formula; symmetry; theory; remark; squared Drude plasma energy [eV²]
LiPtGa2; Fm-3m; r²SCAN+SOC; not checked against measurements; 45.8